[HSE06 hybrid DFT] TlI3 (Pnma, #62): volume = 43.3 Å³/atom
[r2SCAN meta-GGA] Nb2CN (Cmc21): volume = 11.2 Å³/atom